Sn2SSe [Amm2], on the lattice of Pb2SSe / rev-vdW-DF2 / electron effective mass m* 0.14 m_e
ordered Zr₀.₂₅Hf₀.₇₅O₂ [Pmm2] / PBE (remark: doubtful) / electron effective mass m* 0.83 m_e
delafossite cuprous aluminate [R-3m] / PBE / electron effective mass m* 0.66 m_e
ordered Mg₀.₄Cd₀.₆S₀.₂Te₀.₈ [Cm], [010] axis strained uniaxially by -2.4% / LDA / electron effective mass m* 0.10 m_e
rock-salt strontium telluride, +0.8% biaxial strain parallel to (001) / r²SCAN (remark: doubtful) / electron effective mass m* 0.37 m_e
γ-silicon nitride, -0.8% biaxial strain parallel to (110) / r²SCAN / electron effective mass m* 0.38 m_e [measured: Si3N4 (amorphous): electron mass = 0.5 m_e (film, approximate value)]
As1 In3 P2 [Imm2] / PBEsol (remark: doubtful: the gap is so narrow that the bands may be inverted) / electron effective mass m* 0.02 m_e
19H-silicon carbide, -0.5% biaxial strain parallel to (10-10) / GFN1-xTB (tight binding) (remark: doubtful) / electron effective mass m* 0.61 m_e [measured: unstrained SiC (α, P63mc): electron mass = 0.6 m_e (averaged effective mass)]
ZnSiO₃ (zinc metasilicate) [Cm], [001] axis strained uniaxially by -2% / PBE+D3 / electron effective mass m* 0.31 m_e
Al5 N6 Sc1 [R3], +1% biaxial strain parallel to (11-20) / LDA / electron effective mass m* 0.84 m_e
Sn2Ge2SSe3 [Pm], +2.4% biaxial strain in the (001) plane / rev-vdW-DF2 (remark: doubtful: the k-points may have missed a band edge, or a crossing of bands) / electron effective mass m* 0.28 m_e
orthorhombic lead(II) chloride / PBEsol (remark: doubtful: the k-points may have missed a band edge, or a crossing of bands) / electron effective mass m* 0.74 m_e